Computed values

formula; symmetry; functional; remark; result
Sc₄B; P6̄m2; r²SCAN; -; cell volume per atom 20.2 Å³ per atom
CuHf₂O₅; P1; r²SCAN; -; cell volume per atom 11.1 Å³ per atom
GaHfF₇; Pca2₁; r²SCAN+rVV10; -; cell volume per atom 11.9 Å³ per atom
CuNbO₄; P2₁/m; r²SCAN; -; magnetic moment 0.00 μB/atom
Na₆BaI₈; Fm3̄m; r²SCAN; -; "mass density 3.82 g/cm^3; energy above the lowest-energy combination of other phases 30 meV/atom; E_coh 2.81 eV per atom"
IrP₂O₅; Cmcm; r²SCAN+rVV10; -; "mass density 5.56 g/cm^3; energy above the lowest-energy combination of other phases 424 meV/atom; E_coh 5.08 eV per atom"
ZrNiGe half-Heusler; -; r²SCAN; -; magnetic moment 0.00 μB/atom
CrSiTeO7; P21; r²SCAN+rVV10; the magnetic order is undecided; magnetic moment 0.20 μB/atom